compound, symmetry, case, theory, result
HfSnSiGeO₈, "Imm2, orthorhombic", -, GGA-PBEsol, mean atomic volume 10.4 A^3/atom
NbZrSi₂O₈, "I4̄m2, tetragonal", uniaxial strain ε = +1.2% along [001], PET-OMat-S (machine-learned potential), strain energy per atom 1.779 meV per atom; uniaxial stress σ (positive in tension) 4.212 GPa
NbW₂Ge₃Si₃, "I4mm, tetragonal", -, r²SCAN, density ρ 9.640 g/cm3; mean nearest-neighbour distance 2.652 angstrom; unit-cell parameter a 3.285 angstrom; unit-cell parameter c 24.35 angstrom; mean bond length between the Nb site and its 10 nearest neighbours 2.709 angstrom
HfTaNbC₃, "P3m1, trigonal", uniaxial strain ε = -1% along [0001], GGA-PBE, "near-Fermi-level density of states (DOS, window half-width ≈ 0.2 eV) 0.272 states/eV per atom; strain energy per atom 1.765 meV per atom; uniaxial stress σ (positive in tension) -4.532 GPa"